BeRu3Ti4 in Im-3m was studied in WC (remark: doubtful: it includes the strain energy of another functional's geometry), where its BeTi–RuTi mixing energy (Pm-3m endmembers as reference) equals 24.95 meV atom⁻¹.